First-principles data

- stannite Cu2HgSiTe4 (I-42m), (100) surface, 12.2 Å film: DFT-HSE06 calculated smallest direct gap 0.674 eV